{"compound": "ordered In0.5Al0.5Sb", "space_group": "R3m", "method": "r²SCAN with spin-orbit coupling", "coefficient of the k-linear term in the conduction-band-edge spin splitting calculated with r2SCAN [eV Å]": 0.04, "relative weight of the Rashba component in the r2SCAN conduction-band-edge spin texture [%]": 0.00, "valley splitting at the valence band maximum (r2SCAN) [meV]": 0.000}
{"compound": "lithium gallium arsenide LiGaAs", "space_group": "P-3m1", "method": "r2SCAN", "theoretical smallest direct gap [eV]": 0.28}